DFT results

Task: estimate the r2SCAN+rVV10 result for Bi2Tl(11-21) (P6/mmm).
Answer: γ_surf 0.5 J m-2

Q: What does DFT-r2SCAN give for Fe5Ge6Mn7(101) (Amm2)?
A: The γ_surf is 1.4 J m-2.

Task: estimate the r2SCAN+rVV10 result for the (331) surface of Ru2VIn (Fm-3m).
Answer: γ_surf 2.6 J m-2

Q: What does r2SCAN+rVV10 give for BrCs2N3(112) (I4/mmm)?
A: The γ_surf is 0.2 J m-2.

Task: estimate the DFT-r2SCAN result for As2Cu16Se23Si7(11-1) (P1).
Answer: γ_surf 0.4 J m-2

Q: What does DFT-r2SCAN give for the (102) surface of BeGeP2 (I-42d)?
A: The γ_surf is 1.2 J m-2.

Q: What does DFT-r2SCAN give for Ge3Ni5(131) (C2/c) (non-spin-polarized)?
A: The γ_surf is 1.5 J m-2.

Task: estimate the DFT-r2SCAN result for C18CuK4N18O18Rb13(100) (C2).
Answer: γ_surf 0.5 J m-2

Q: What does r2SCAN+rVV10 give for the (10-10) surface of Cd(SH)Br (P63mc)?
A: The γ_surf is 0.3 J m-2.

Q: What does DFT-r2SCAN give for Cu5O3(0001) (P-3m1)?
A: The γ_surf is 0.2 J m-2.

Q: What does DFT-r2SCAN give for As2BaSr2(01-13) (P-3m1)?
A: The γ_surf is 0.6 J m-2.

Q: What does DFT-r2SCAN give for C12Ca3N8SrZr16(0001) (R-3m) (a different cut)?
A: The γ_surf is 2.8 J m-2.